Ba8LaYO10 in P4 was studied in PBEsol, where its average DOS within approximately ±0.4 eV of the Fermi level equals 0.211 states/eV per atom and its enthalpy of mixing ΔH_mix from the I4 end members Ba₄LaO₅ and Ba₄YO₅ equals -0.415 meV atom⁻¹. A neutral Mg-on-Au antisite defect (site 1 of 2) in MgNiAu₆ in No. 123 (cell size N_atoms = 32) was studied in GAM, where its average DOS within approximately ±0.4 eV of the Fermi level equals 0.431 states/eV per atom. Within HSE06, Sc₂AsS in No. 166 is found to have an average DOS within approximately ±0.4 eV of the Fermi level of 0.320 states/eV per atom. Within AM05, a neutral Mg-on-Pd antisite defect in Mg₁₀LaPd₂ in No. 2 (cell size N_atoms = 26) is found to have an average DOS within approximately ±0.4 eV of the Fermi level of 0.508 states/eV per atom. Within MS1, NbWAlC in P-3m1 is found to have an average DOS within approximately ±0.4 eV of the Fermi level of 0.408 states/eV per atom. Mg₃YCu₈ in No. 8 was studied in LDA, where its average DOS within approximately ±0.4 eV of the Fermi level equals 0.450 states/eV per atom. Ag-site Mg in YPtAg₂ in No. 139 (1 out of 18) was studied in PBEsol, where its average DOS within approximately ±0.4 eV of the Fermi level equals 0.304 states/eV per atom. A neutral native In interstitial in BaAu₂In in No. 166 (cell size N_atoms = 32) was studied in vdW-DF-cx, where its average DOS within approximately ±0.4 eV of the Fermi level equals 0.544 states/eV per atom. Within r2SCAN, a neutral Ir-site vacancy (next to 8 Co and 4 Rh) in Ir₂RhCo₄Ni in No. 123 (cell size N_atoms = 32) is found to have an average DOS within approximately ±0.4 eV of the Fermi level of 0.936 states/eV per atom, an electron spin polarization in an energy window around E_F of -50.53 %, a M_tot per cell of 45.48 μ_B and a largest local spin magnetic moment μ_spin of 2.189 μ_B. Within r²SCAN+rVV10+SOC, Ta4Nb2TiC7 in Cm is found to have an average DOS within approximately ±0.4 eV of the Fermi level of 0.334 states/eV per atom. PdPt₆ in No. 12 was studied in r2SCAN, where its average DOS within approximately ±0.4 eV of the Fermi level equals 1.464 states/eV per atom. Within r2SCAN, Ti-site Zn in cubic Laves phase TiCo₂ (1 out of 8) is found to have an average DOS within approximately ±0.4 eV of the Fermi level of 1.324 states/eV per atom. Within SOGGA11, In-site Pb (site 1 of 3) in Rh₄NiIn₅ in No. 123 (1 out of 20) is found to have an average DOS within approximately ±0.4 eV of the Fermi level of 0.460 states/eV per atom. Ga-site Si (next to 4 N) in Ga₃AlN₃As in No. 8 (16.7% Si doping) was studied in PBEsol, where its average DOS within approximately ±0.4 eV of the Fermi level equals 0.087 states/eV per atom. Neutral C at an interstitial site in Ti₃RhZn₂ in No. 99 (cell size N_atoms = 24) was studied in r2SCAN, where its average DOS within approximately ±0.4 eV of the Fermi level equals 0.718 states/eV per atom. NiAs-type AlP in P63/mmc was studied in HSE06, where its average DOS within approximately ±0.4 eV of the Fermi level equals 0.109 states/eV per atom. InAu in No. 221 was studied in rSCAN, where its average DOS within approximately ±0.4 eV of the Fermi level equals 0.388 states/eV per atom. Pb substituting for Mo (site 2 of 4) in TaMo15 in Pm-3m (1 in 30) was studied in HSE06, where its average DOS within approximately ±0.4 eV of the Fermi level equals 0.425 states/eV per atom. O-site N (site 3 of 3) in Ag₉Ge₂O₈I in No. 12 (1 out of 16) was studied in HSE12, where its average DOS within approximately ±0.4 eV of the Fermi level equals 0.088 states/eV per atom. A neutral Ni-site vacancy (4-fold site) in Zr₂PtNi₃Si₄ in No. 115 (cell size N_atoms = 40) was studied in r2SCAN, where its average DOS within approximately ±0.4 eV of the Fermi level equals 0.382 states/eV per atom. A neutral Hf-on-vanadium antisite defect (4-fold site) in HfV₆P₄ in No. 187 (cell size N_atoms = 33) was studied in r²SCAN+SOC, where its average DOS within approximately ±0.4 eV of the Fermi level equals 0.765 states/eV per atom. Within SOGGA, Ag₃GaTe₄ in No. 121 is found to have an average DOS within approximately ±0.4 eV of the Fermi level of 0.578 states/eV per atom. Within PBEsol, neutral N at an interstitial site in hcp Hf (cell size N_atoms = 36) is found to have an average DOS within approximately ±0.4 eV of the Fermi level of 0.861 states/eV per atom. Within r²SCAN+SOC, a neutral Al-site vacancy (8-fold site) in RhPt₄Al₅ in No. 83 (cell size N_atoms = 30) is found to have an average DOS within approximately ±0.4 eV of the Fermi level of 0.409 states/eV per atom.